Calculated properties

- Ni3P2 (P-4m2): RPA@r²SCAN ΔHf -0.3 eV per atom
- CuAg2PO4 (P1), uniaxially strained by +0.8% along [001]: PBEsol calculated Eg 0.4 eV
- ordered AgI2Br0.5Cl0.5 (Pm): PET-OMAD-S+D3(BJ) (machine-learned potential) bulk modulus B 19 GPa
- A-type Tb2O3, ε_biax = +2% in the (0001) plane, all other strains zero: HSE06 largest on-site spin moment 5.889 μ_B
- InAg2Sc3 (P4/mmm), lattice fixed to that of Sc3Zn2In: BEEF-vdW density of states within about 0.2 eV of the Fermi energy 0.940 states/eV per atom
- CdHg2Te3 (P-3m1): HSE06 calculated Eg 0.0 eV
- HgMg4Se2Te3 (R3m), +0.8% uniaxial strain along [11-20]: HSE06 calculated lowest direct bandgap 1.526 eV, hole eff. mass (directional harmonic avg.) 0.316 m0
- La5BaO8 (I-4): SevenNet-0 (machine-learned potential) (remark: doubtful: the cell is unstable against strain in DFT) Hill shear modulus 24.08 GPa, Hill Young's modulus EH 66.75 GPa, elastic stiffness constant C11 144.0 GPa, elastic stiffness constant C12 80.86 GPa, elastic stiffness constant C13 70.52 GPa, elastic stiffness constant C33 147.1 GPa